Simulation summary

1. ordered W₀.₂₅Mo₀.₇₅C (Pmn2₁), (100) surface, 7.2 Å thin film: DFT-HSE06 (remark: doubtful: the k-mesh, or the interpolation on it, may be too coarse) near-Fermi-level density of states (DOS, window half-width ≈ 0.2 eV) 0.248 states/eV per atom
2. HfNbSn₂S₈ (Pm): HSE06+D3(BJ) near-Fermi-level density of states (DOS, window half-width ≈ 0.4 eV) 0.236 states/eV per atom
3. K2NiF4-type dicalcium silicate (I4/mmm), Ru substitutional on Si (Ru_{Si}), sublattice concentration 1/5: DFT-r2SCAN cell spin magnetic moment 2 Bohr magnetons
4. Cd₂ZnTe₃ (P1), vanadium substitutional on Zn (site 2 of 2), sublattice concentration 1/4: r2SCAN+D3(BJ) cell spin magnetic moment 3 Bohr magnetons, highest spin magnetic moment among all atomic sites 2.650 Bohr magnetons